Calculated properties

HSE06 predicts that niobium replacing gallium in wurtzite gallium nitride (P63mc, hexagonal) (charge +1, spin 1/2, about C1 symmetry, nucleus: N with 3 Ga at 1.97 to 1.98 Å and 1 Nb at 2.05 Å, 2.05 Å from the atom with the most spin) has a principal component of A(¹⁴N) with the smallest absolute value of 0.36 MHz, a ¹⁴N principal hyperfine coupling constant (middle by magnitude) of -4.87 MHz, a largest-magnitude principal value of the ¹⁴N hyperfine tensor of -5.19 MHz and a core-polarization contribution to the ¹⁴N isotropic hyperfine coupling constant of -0.56 MHz.

HSE06 gives rhodium replacing silicon in β-silicon nitride (charge 0, spin 1/2, about Cs symmetry, nucleus: N with 2 Si at 1.71 to 1.72 Å and 1 Rh at 1.84 Å, 1.84 Å from the atom with the most spin) a principal component of A(¹⁴N) with the smallest absolute value of 7.35 MHz, a ¹⁴N principal hyperfine coupling constant (middle by magnitude) of 11.5 MHz, a largest-magnitude principal value of the ¹⁴N hyperfine tensor of 29.2 MHz and a core-polarization contribution to the ¹⁴N isotropic hyperfine coupling constant of -3.82 MHz.